Crystal & Symmetry & Case & Theory & Result & experimental value \\
\hline
monoclinic ordered In0.75Ga0.25Te0.5Se0.25S0.25 & Cm & - & HSEsol & calculated energy band gap 1.11 eV & - \\
rhombohedral Ni1 Pt1 & R-3m & in the CuNi lattice & TM & magnetic moment per atom 0.43 μB per atom & unstrained Ni1 Pt1 (disordered, Fm-3m): saturation moment per atom 0.25 μB (disordered, vibrating sample magnetometer) \\